{"compound": "Ni2Al5", "space_group": "R-3m, rhombohedral", "system": "(0001) in-plane biaxial strain of +0.8%", "method": "EAM (force field)", "strain energy [meV/atom]": 1.077, "mean in-plane stress (negative in compression) [GPa]": 1.505}
{"compound": "MoSeTe", "space_group": "P-6m2, hexagonal", "system": "(0001) in-plane biaxial strain of -1.2%", "method": "rev-vdW-DF2", "strain energy [meV/atom]": 3.953, "mean in-plane stress (negative in compression) [GPa]": -2.264}
{"compound": "FeCoPdNi", "space_group": "Pmmm, orthorhombic", "system": "-2% [100] uniaxial strain", "method": "EAM (force field)", "strain energy [meV/atom]": 1.063, "uniaxial tensile stress (negative in compression) [GPa]": -1.302}
{"compound": "Re2MoO9", "space_group": "P4/mmm, tetragonal", "system": "(110) in-plane biaxial strain of +4.5%", "method": "DFT (LDA)", "remark": "doubtful", "strain energy [meV/atom]": 66.74}
{"compound": "AuCu3-type ThSn3", "space_group": "Pm-3m", "system": "-2% biaxial strain in the (001) plane", "method": "DFT (r2SCAN)", "remark": "doubtful", "strain energy [meV/atom]": 3.807}
{"compound": "β-NaFeO2-type ZnGeN2", "system": "(001) in-plane biaxial strain of +1.5%", "method": "PET-OMat-S (machine-learned potential)", "strain energy [meV/atom]": 5.836, "mean in-plane stress (negative in compression) [GPa]": 5.165}
{"compound": "FeCoB", "space_group": "Amm2", "system": "+3% uniaxial strain along [100]", "method": "LAK", "remark": "doubtful", "strain energy [meV/atom]": 7.517, "uniaxial tensile stress (negative in compression) [GPa]": 8.652}
{"compound": "Mg2CdZn3O6", "space_group": "R3, rhombohedral", "system": "+2.4% [0001] uniaxial strain", "method": "DFT (PBEsol)", "strain energy [meV/atom]": 2.437, "uniaxial tensile stress (negative in compression) [GPa]": 2.783}
{"compound": "TiWCo4", "space_group": "F-43m", "system": "-3% uniaxial strain along [110], other dimensions held", "method": "DFT (PBE)", "remark": "doubtful", "strain energy [meV/atom]": 15.53}
{"compound": "Ge3N4", "space_group": "P31c", "system": "+1% biaxial strain in the (0001) plane, other dimensions held", "method": "DFT (LDA)", "strain energy [meV/atom]": 3.244, "mean in-plane stress (negative in compression) [GPa]": 4.261}
{"compound": "Cs4LiAgV2O8", "space_group": "Cm", "system": "+3% uniaxial strain along [100], other dimensions held", "method": "DFT (PBEsol)", "strain energy [meV/atom]": 1.676, "uniaxial tensile stress (negative in compression) [GPa]": 1.102}
{"compound": "MnHgSe2", "space_group": "Cm, monoclinic", "system": "+1% [001] uniaxial strain", "method": "SevenNet-0+D3(BJ) (machine-learned potential)", "strain energy [meV/atom]": 0.224, "uniaxial tensile stress (negative in compression) [GPa]": 0.271}